Calculated properties

Co4Ga6GeRh7Zn2 (#123) by DFT-r2SCAN => volume 13.1 Å³/atom
MgHgSe2 (I-42d), (110) surface by r²SCAN+rVV10 => ionization energy 6.09 eV
As3AuTh4 (#63) by r²SCAN+rVV10 => net moment 0.00 μB/atom
SrCu2RhN3 (P4/nmm) by DFT-r2SCAN => net moment 0.00 μB/atom
YScO3 (Ibca) by DFT-r2SCAN => bulk modulus 162 GPa
Mo2O7Sr (#2) by DFT-r2SCAN => density 4.51 g/cm³, energy above competing phases 46 meV/atom, cohesive energy 5.74 eV/atom
SbAsTe2Se (Pnma) by r²SCAN+rVV10 => energy of formation -0.11 eV/atom
Al2O6RuV (#155) by r²SCAN+U => density 5.32 g/cm³, energy above competing phases 93 meV/atom